crystal, system, method, remark, result
reaction HCOOH* → HCO* + OH* on Ir(111) precovered with 1.9 hfac per nm², "1.61 nm² cell, hfac: hexafluoroacetylacetonate", harmonic transition-state theory on RPBE//rev-vdW-DF2, any barrier to entering the layer is left out, "log10 of the reactive sticking probability at 300 °C, assuming no blocking by the layer -16.5"
dissociation of adsorbed N2H4 into adsorbed NH2NH and H on CO-precovered Mo(110) (7.1 CO per nm²), 1.12 nm² cell, harmonic transition-state theory on optB88-vdW//rev-vdW-DF2, the same calculation in rev-vdW-DF2 missed its lab check on clean surfaces' barriers; any barrier to entering the layer is left out, "log10 of the reactive sticking probability at 300 °C, assuming no blocking by the layer 0.0"
reaction Ru(EtCp)2* → Ru(EtCp)* + (EtCp)* on Ru(10-15) precovered with 5.9 NH per nm², 1.69 nm² cell, harmonic transition-state theory on RPBE//rev-vdW-DF2, "the barrier may be too high, as the path starts above the reactants' lowest state; the layer rearranges into a higher form than its reference, and a lower one may exist; the search may have missed a lower arrangement of the layer; may be too fast, as any rise to the separated fragments isn't counted", "log10 of the reactive sticking probability at 300 °C, assuming no blocking by the layer -23.9"
reaction Rh(hfac)(CO)2* → Rh(CO)2* + hfac* on Rh(211) precovered with 5.6 Al per nm², "1.78 nm² cell, hfac: hexafluoroacetylacetonate", harmonic transition-state theory on r2SCAN+rVV10//rev-vdW-DF2, "the same calculation in rev-vdW-DF2 missed its lab check on clean surfaces' barriers; the slab's lower magnetic state isn't used; may be too fast, as any rise to the separated fragments isn't counted; DFT didn't follow the whole path", log10 of the reaction probability per gas-surface collision at 300 °C 0.0
the reaction SiH3CH3* → CH3* + SiH3* on Si-terminated TaSi2(10-12) precovered with 3.9 N(CH3)2 per nm², 1.53 nm² cell, harmonic transition-state theory on r2SCAN+rVV10//rev-vdW-DF2, "the same calculation in rev-vdW-DF2 missed its lab check on clean surfaces' barriers; the layer rearranges into a higher form than its reference, and a lower one may exist; only an estimate, as no saddle converged", "log10 of the reactive sticking probability at 300 °C, assuming no blocking by the layer -21.5"
reaction AlH3(N(CH3)3)* → AlH3* + N(CH3)3* on Al-terminated Al3Ta(110) precovered with 17.9 Ta per nm², 1.4 nm² cell, harmonic transition-state theory on rev-vdW-DF2, "this method missed its lab check on clean surfaces' barriers; may be too fast, as any rise to the separated fragments isn't counted; further bonds break past the saddle", log10 of the reaction probability per gas-surface collision at 300 °C 0.0
reaction MoH2Cp2* → MoH2(cyclo[CCHCHCHCH])(Cp)* + H* on Si-terminated tetragonal MoSi2(112) precovered with 4.8 CH3 per nm², 1.65 nm² cell, harmonic transition-state theory on RPBE//rev-vdW-DF2, "may be too fast, as any rise to the separated fragments isn't counted", "log10 of the reactive sticking probability at 300 °C, assuming no blocking by the layer -36.9"
the reaction SiH2I2* → SiH2I* + I* on Si-terminated Mo3Si(110) precovered with 7.4 Br per nm², 1.35 nm² cell, harmonic transition-state theory on optB88-vdW//rev-vdW-DF2, "the same calculation in rev-vdW-DF2 missed its lab check on clean surfaces' barriers; the layer rearranges into a higher form than its reference, and a lower one may exist; any barrier to entering the layer is left out", "log10 of the reactive sticking probability at 300 °C, assuming no blocking by the layer -16.0"